reaction Pt(CH3)3(Cp)* + O* → Pt(CH2)(CH3)2(Cp)* + OH* on Pt(111) by harmonic transition-state theory on optB88-vdW//rev-vdW-DF2 (remark: the same calculation in rev-vdW-DF2 missed its lab check on barriers; an adsorbate's ring lies on the surface, and has nearly left its metal) -> log10 kb (s⁻¹ per site, unit coverages) at 300 °C -9.1
clean (001) face of TiSi2 in the C54 structure, C atom (in C6O5W; bonded to O and W; C-O 1.18 Å, C-W 1.99 Å; one of 3 alike) of reacted W(CO)6 (split into C6O5W (on Si and Ti) and O (on Si and Ti)), coverage 0.64 per nm² by r²SCAN on r²SCAN+rVV10 geometries (remark: the thin slab distorts; the surface is metastable, as it has a lower form; other products may be lower) -> net Bader charge of the carbon atom in the ground state 0.67 e, Bader charge on C in the core-hole state, including the charge of the hole -0.03 e, Bader electrons gained by the adsorbate upon core-hole creation (overestimates the charge transfer) 0.98, peak-to-peak variation of the initial-state carbon 1s shift among like atoms 0.37 eV